Simulation summary

We ran DFT-PBE on tetragonal YZrAs (P4/nmm) and found that its magnetic moment per atom is 0.00 μ_B/atom. We ran HSE06 defect energies in mass action on 4H-SiC, doped with 10^18.5 cm⁻³ Al, grown at 1750 °C with anion share 1 and found that its log10 hole carrier concentration (cm-3) is 17.41, its log10(compensating charge concentration [cm^-3]) is 13.08 and its chemical-potential supersaturation is -0.923 eV. When InSe:Cd ([Cd] = 10^17.95 cm⁻³, growth temperature 650 °C, anion share 1) is calculated with r²SCAN, the log10 hole carrier concentration (cm-3) is 17.74, the log10 of the solid solubility limit in atoms/cm³ is 17.59 and the chemical-potential supersaturation is 0.0846 eV. We ran a fit to the RPA's screening (on r²SCAN's bands) on orthorhombic La2HfSe5 (Pnma) and found that its inverse screening radius is 1.29 Å⁻¹. Measurements on LiBaF3 (Pm-3m) find a density of 5.2 g/cm³. When inverse perovskite LiBaF3 is calculated with r²SCAN+rVV10, the theoretical density is 5.38 g/cm^3, the energy above the convex hull of competing phases is -38 meV atom⁻¹ and the cohesive energy is 5.15 eV/atom. When the (110) surface of Tl3VS4 (I-43m) is calculated with HSE06, with the vacuum from r²SCAN+rVV10, the HSE06 E_vac − E_VBM at the most stable surface is 5.84 eV and the depth of the HSE06 conduction band minimum below the vacuum level is 3.10 eV. We ran DFT-HSE06 on tetragonal Ba3Dy2O5Cl2 (I4/mmm) (remark: 4f levels left out) and found that its calculated smallest direct band-gap energy Eg,dir is 5.03 eV. We ran DFT-r2SCAN on hexagonal HgTiN2 (20-21) (P63/mmc) and found that its specific surface energy is 0.95 J/m². We ran DFT-r2SCAN on SiO2: α-quartz with 2 C, 1 N and 1 H added, and 2 Si removed, structure 61edd9 and found that its energy relative to the starting structure is -0.24 eV. We ran DFT-r2SCAN on tetragonal CuGaCl4 (P-42c) and found that its heat of formation is -1.07 eV/atom. When triclinic NaMgSbO4 (P-1) is calculated with DFT-r2SCAN, the volume is 13.1 Å3/atom. When ZnPoO3 (R3c) is calculated with r²SCAN+D4, the magnetic moment per atom is 0.00 μ_B/atom.